DFT results

| crystal | symmetry | case | theory | result |
|---|---|---|---|---|
| antiperovskite ZnFe3C | - | Au_Zn center, 1 in 8 | PBEsol+DMFT | largest persistent d-electron local moment in the paramagnet 1.352 μB; largest unscreened (instantaneous) d-shell local moment 2.119 μB |
| Hf3Zr3TiN7 | I4mm | - | PBEsol+DMFT | largest persistent d-electron local moment in the paramagnet 0.143 μB; largest unscreened (instantaneous) d-shell local moment 1.433 μB |
| monoclinic NiPdNa2O4 | No. 10 | - | PBEsol+DMFT | largest persistent d-electron local moment in the paramagnet 1.857 μB; largest unscreened (instantaneous) d-shell local moment 1.897 μB |
| tetragonal ZnMn2V(110) surface | No. 123 | 8.2 Å film | PBEsol+DMFT | largest persistent d-electron local moment in the paramagnet 2.432 μB; largest unscreened (instantaneous) d-shell local moment 2.952 μB |
| cubic Al2Fe | No. 227 | neutral v_Al center (12-fold site), 24-atom cell | PBEsol+DMFT | largest persistent d-electron local moment in the paramagnet 0.526 μB; largest unscreened (instantaneous) d-shell local moment 1.801 μB |
| monoclinic CoIr2(100) surface | No. 12 | 9.3 Å film | PBEsol+DMFT | largest persistent d-electron local moment in the paramagnet 0.783 μB; largest unscreened (instantaneous) d-shell local moment 1.649 μB; m*/m_band 1.596 |
| tetragonal PtPdCaGe2 | No. 119 | neutral v_Ca center, 25-atom cell | PBEsol+DMFT | largest persistent d-electron local moment in the paramagnet 0.014 μB; largest unscreened (instantaneous) d-shell local moment 0.715 μB |
| pyrite-type platinum pernitride | - | Cr_Pt center, 1 in 8 | PBEsol+DMFT | largest persistent d-electron local moment in the paramagnet 3.104 μB; largest unscreened (instantaneous) d-shell local moment 3.313 μB |
| hexagonal Zn3Nb | No. 187 | - | PBEsol+DMFT | largest persistent d-electron local moment in the paramagnet 0.183 μB; largest unscreened (instantaneous) d-shell local moment 1.767 μB; m*/m_band 1.105 |
| VSiSb | P4/nmm | Mo substituting for V, 1 in 8 | PBEsol+DMFT | largest persistent d-electron local moment in the paramagnet 0.118 μB; largest unscreened (instantaneous) d-shell local moment 1.835 μB |
| monoclinic Zn10Co2Y | No. 12 | neutral Zn_Co center, 26-atom cell | PBEsol+DMFT | largest persistent d-electron local moment in the paramagnet 0.597 μB; largest unscreened (instantaneous) d-shell local moment 1.443 μB |
| tetragonal Co3Ti5 | No. 123 | Mg_Ti center (site 1 of 3), 1 in 20 | PBEsol+DMFT | largest persistent d-electron local moment in the paramagnet 0.303 μB; largest unscreened (instantaneous) d-shell local moment 1.655 μB |
| monoclinic Pt2Co7Mn3 | No. 6 | - | PBEsol+DMFT | largest persistent d-electron local moment in the paramagnet 2.821 μB; largest unscreened (instantaneous) d-shell local moment 3.203 μB |
| VN | I41md | Mn substituting for V, 1 in 18 | PBEsol+DMFT | largest persistent d-electron local moment in the paramagnet 1.679 μB; largest unscreened (instantaneous) d-shell local moment 2.410 μB |
| monoclinic Zn5Pd6Fe(100) surface | No. 12 | 13.0 Å film | PBEsol+DMFT | largest persistent d-electron local moment in the paramagnet 2.751 μB; largest unscreened (instantaneous) d-shell local moment 2.847 μB |
| Fe6CoPt | I4/mmm | - | PBEsol+DMFT | largest persistent d-electron local moment in the paramagnet 2.277 μB; largest unscreened (instantaneous) d-shell local moment 2.599 μB |